First-principles data

DFT-HSE06 run on Si vacancy near the SiO2/4H-SiC interface, with SiO2 on both polar faces, 0.7 Å into the 4H-SiC from interface 1, the Si face, (0001), of 4H-SiC against SiO2, at a site bonded to 3 C + 1 O (remark: one site in one model; the defect moves or rebonds away from this site; includes a wider rearrangement of the stack; this method missed its lab check) finished: Franck–Condon level for +1 → 0 above the valence band top of 4H-SiC = 2.65 eV, E(q = 0, geometry of q = +1) − E(q = 0, relaxed geometry) = 0.43 eV, Franck–Condon level for 0 → +1 above the valence band top of 4H-SiC = 1.74 eV, E(q = +1, geometry of q = 0) − E(q = +1, relaxed geometry) = 0.48 eV, ΔQ (+1/0) = 1.5 amu^½ Å